Computed values

r²SCAN predicts that triclinic CdZn3Au2Ga2S8 (P1) has a bulk modulus of 58 GPa. r²SCAN gives rhombohedral Na3MoO3F3 (R3) a bulk modulus of 51 GPa. r²SCAN predicts that LiZr2Rh3 (P-3m1) has a bulk modulus of 160 GPa. r²SCAN predicts that rhombohedral Y2CuAl3 (R-3m) has a bulk modulus of 86 GPa. r2SCAN+U gives orthorhombic RbV(HPO3)2 (Cmc2_1) a bulk modulus of 51 GPa. r2SCAN+rVV10 gives triclinic In3AsS6 (P-1) a bulk modulus of 42 GPa. r²SCAN gives rhombohedral Ra3Cr2Se6 (R-3c) a bulk modulus of 47 GPa. r²SCAN gives hexagonal FeTa3S6 (P6_322) a bulk modulus of 88 GPa. r2SCAN+rVV10 gives wittichenite-type Cu3SbS3 a bulk modulus of 49 GPa. r²SCAN predicts that monoclinic La3Re2O10 (C2/m) has a bulk modulus of 133 GPa. r²SCAN predicts that L21 Fe2VSi has a bulk modulus of 208 GPa. r2SCAN+rVV10 gives La2PdSe3 (Pnma) a bulk modulus of 75 GPa.